{"formula": "tetragonal Pd₃Zn", "sg": "I4/mmm", "xc": "r²SCAN", "density of states within about 0.2 eV of the Fermi energy [states/eV per atom]": 0.719, "Fermi velocity averaged over the Fermi surface [10⁵ m/s]": 2.926}
{"formula": "cubic MgHfRuAu", "sg": "F4̄3m", "xc": "r²SCAN", "density of states within about 0.2 eV of the Fermi energy [states/eV per atom]": 0.521, "Fermi velocity averaged over the Fermi surface [10⁵ m/s]": 5.761, "isotropically averaged Drude plasma energy [eV]": 5.460, "orientationally averaged ρλ figure of merit [10⁻¹⁶ Ω m²]": 10.70}
{"formula": "cubic Pt₃Al", "case": "(110) biaxial strain, ε = +1.6%", "xc": "GGA-PBEsol", "density of states within about 0.2 eV of the Fermi energy [states/eV per atom]": 0.674, "Fermi velocity averaged over the Fermi surface [10⁵ m/s]": 3.820, "ΔE vs. the undeformed cell [meV per atom]": 10.02, "average in-plane normal stress (+ tensile, − compressive) [GPa]": 6.745}
{"formula": "orthorhombic Ru₂PtCu₂Al₃", "sg": "Cmm2", "xc": "r²SCAN", "density of states within about 0.2 eV of the Fermi energy [states/eV per atom]": 0.576}